First-principles data

We ran r²SCAN+rVV10//rev-vdW-DF2 on the reaction Ru(PhEt)(chd)* → Ru(cyclo[C(CHCH3)CHCHCHCHCH])(chd)* + H* on Ru(0001) precovered with 10.1 H per nm² (1.59 nm² cell, PhEt: ethylbenzene, chd: 1,3-cyclohexadiene) (remark: the same calculation in rev-vdW-DF2 missed its lab check on clean surfaces' barriers; the search may have missed a lower arrangement of the layer; any barrier to entering the layer is left out) and found that its Ea,app (from the gas-phase reactant) is -1.69 eV. When a slab model of the tetragonal Hf0.5Zr0.5O2 (110) surface (P42/nmc, free-standing, 6 cation layers) (Miller indices referred to a 3.6 × 3.6 × 5.2 Å cell, alternating Hf and Zr planes, 1 O each replaced by 2 Cl per surface per 26 Å² cell) is calculated with HSE06 on r²SCAN+rVV10 geometries (remark: not checked against measurements), the parent bulk phase energy with the monoclinic (P21/c) bulk set to zero is 124.8 meV per cation. When an O atom (bonded to 2 In and 2 Zn; 3.02 Å from the defect) at an O vacancy holding two H (charge +2; as one H on metal and a hydroxyl; the missing O was bonded to 1 In, 1 Ga and 1 Zn; nearest metals Zn at 1.9 Å, Ga at 2.0 Å, In at 2.5 Å, Ga at 2.7 Å and Ga at 3.1 Å) in a-InGaZnO4 is calculated with DFT-r2SCAN (remark: such values missed their lab check; a learned potential made the glass; the sign means little, as η is near 1), the oxygen-17 quadrupolar coupling C_Q is -2.07 MHz and the EFG asymmetry parameter η is 0.92. When aqueous [Si(C6H6O7)(OH)2(H2O)] (trigonal bipyramidal, singlet, ligand bound by 1 alcohol O and 1 carboxyl O, protonated at carboxyl O ×2; ligand, in any protonation state: citrate) is calculated with ωB97M-V/SMD//B3LYP-D4 with no outer waters, the Wiberg bond order from Si to the ligand's alcohol O is 0.64, the Si–O(carboxy) WBI is 0.51, the lowest Wiberg index between silicon and a hydroxo ligand is 0.74, the greatest Wiberg bond index from Si to a hydroxido ligand is 0.75 and the Si–OH2 Wiberg bond index is 0.37. When the C interstitial in cubic osmium monosilicide [Pm-3m, cubic] is calculated with RPBE (remark: not checked against measurements), the relative formation energy of C (most stable site = 0) under extreme Os-rich conditions, at which a native defect forms at no energy cost is 1.24 eV, the relative formation energy of C (most stable site = 0) under extreme Si-rich conditions, at which a native defect forms at no energy cost is 1.09 eV and the formation energy above that of the most favorable C site, for chemical potentials at the middle of their allowed range is 0.30 eV. When H migration by the interstitial mechanism in RuTi [Pm-3m] (at the highest saddle for diffusion in three dimensions, H next to 1 Ru and 2 Ti) is calculated with DFT-r2SCAN, the QTAIM atomic charge q(H) is -0.46 e and the H Bader volume is 3.5 Å3. When the reaction C5H13O2Si* + H2O → C5H14O3Si + H* at a full inhibitor layer of trimethoxy(propyl)silane (bound by Si(nPr)(OMe)3 → SiC5H13O2* + CH2O* + ½ H2; 2.0 per nm²) on clean (110) surface of molybdenum (cell footprint 1.54 nm²) is calculated with r²SCAN+rVV10 (remark: this method missed its lab check on layers' densities and losses), the ΔEr for forming the adsorbed products from the non-interacting reactants is -0.17 eV, the ΔE, separated reactants → separated products is 0.56 eV, the annealed-surface reaction energy, separated reactants to separated products is 0.13 eV and the energy of desorption of the volatile product is 0.73 eV. We ran ωB97M-V//PBE0-D3(BJ) on the gas-phase reaction GeMe3Et → GeHMe3 + C2H4 (remark: not checked against measurements) and found that its Δ‡H at 298 K (one step) is 395.4 kJ mol⁻¹, its one-step free-energy barrier, ΔG‡, at T = 298 K and p = 1 bar is 397 kJ mol⁻¹, its one-step free-energy barrier, ΔG‡, at T = 500 K and p = 1 bar is 399 kJ mol⁻¹ and its one-step free-energy barrier, ΔG‡, at T = 700 K and p = 1 bar is 399 kJ mol⁻¹. When a vacancy of Ta in amorphous Ta50N32O18 (mean over sites) is calculated with PBEsol on r²SCAN geometries (remark: not checked against measurements; a learned potential made the glass; sites were chosen for an easy hop of the host's atom), the vacancy formation energy with μ_Ta = E_bulk(Ta) is 0.86 eV. We ran DFT-r2SCAN on trigonal niobium subcarbide [P-3m1, trigonal] (r2SCAN lattice parameters and atomic positions) (remark: the lattice has imaginary phonons at 295 K in one or more functionals) and found that its areal ballistic conductance for transport normal to the (0001) plane is 0.318 ×10¹⁵ S/m², its areal ballistic conductance for transport normal to the (10-10) plane is 0.291 ×10¹⁵ S/m², its areal ballistic conductance for transport normal to the (11-20) plane is 0.288 ×10¹⁵ S/m² and its areal ballistic conductance for transport normal to the (10-11) plane is 0.305 ×10¹⁵ S/m². When a bilayer of WSSe (Se-W-S from the bottom) on MoSSe (Se-Mo-S from the bottom) with its upper layer shifted 5/6 of the cell's long diagonal from AbA AcA stacking (sites lettered from the bottom, anions in capitals, strained to a common lattice, AbA BaB is at 1/3) is calculated with r²SCAN+rVV10 (remark: not checked against measurements), the total energy relative to the AbA BaB configuration is 48.76 meV per unit cell, the van der Waals gap (distance between facing atomic planes) is 3.539 Å and the change in electrostatic potential from the bottom vacuum to the top vacuum is -1369.6 mV. We ran r²SCAN+rVV10 on EtOH adsorbed on Ge(100)-(2×1), with one H on each dimer atom (not dissociated, surface concentration 0.78E14 cm-2) (remark: not checked against measurements) and found that its energy of adsorption, negative when adsorption is favorable is -0.35 eV. We ran r²SCAN+rVV10 on polar orthorhombic (Pca21) HfO2 with Ca on 3.12% of the cation sites and compensating vacancies on 1.56% of the O sites ((111) film at -3% biaxial strain, one quasi-random Hf31CaO63 cell) (remark: not checked against measurements) and found that its calculated electronic band gap (counting any defect levels) is 4.1 eV. When the reaction (O)2Sn(NMe2)2* + H2O → (O)2Sn(NMe2)(OH)* + HNMe2 (co-reactant's ligand exchange; following O-H* + Sn(NMe2)4 → O-Sn(NMe2)3* + HNMe2 and then O-H* + O-Sn(NMe2)3* → (O)2Sn(NMe2)2* + HNMe2; the grafted Sn is bonded to two O of the surface) on hydroxylated rutile SnO2(110) with 4.7 terminal OH and 4.7 bridging OH per nm² (cell cross-section 1.29 nm² parallel to the surface) is calculated with HSE06-D3(BJ)//r²SCAN+rVV10 (remark: r2SCAN+rVV10 missed its lab check on barriers; a lower path may exist; sensitive to the slab's thickness; the starting fragment isn't quite the equation's), the energy barrier measured from the adsorbed state is 0.59 eV, the ΔE‡ measured from the infinitely separated reactants is -0.14 eV, the Ea,rev (from adsorbed products) is 0.87 eV and the maximum uphill energy along the full pathway through desorption, from any state to any later one is 0.90 eV. We ran HSE06 (partly with r²SCAN force constants) + T-matrix on Au replacing Al in w-aluminum nitride (defect charge of -2) (remark: not checked against measurements; the defect's scattering is probably a little low; a weak resonance can come from the cell's size; from a small supercell, whose images affect the defect strongly) and found that its resonance frequency for phonon scattering is 1.2 THz. When polar orthorhombic (Pca21) Hf0.5Zr0.5O2 with Ga on 6.25% of the cation sites and compensating vacancies on 1.56% of the O sites ((001) film at +1% biaxial strain, one quasi-random Hf15Zr15Ga2O63 cell, single domain, axis 1 the long one and 3 along the polarization as counted from fluorite) is calculated with DFT-r2SCAN (remark: not checked against measurements), the elastic stiffness coefficient c11 (Voigt notation) is 260 GPa, the elastic stiffness coefficient c22 (Voigt notation) is 371 GPa, the elastic stiffness coefficient c33 (Voigt notation) is 377 GPa, the elastic stiffness coefficient c23 (Voigt notation) is 122 GPa, the elastic stiffness coefficient c13 (Voigt notation) is 79 GPa and the elastic stiffness coefficient c12 (Voigt notation) is 90 GPa.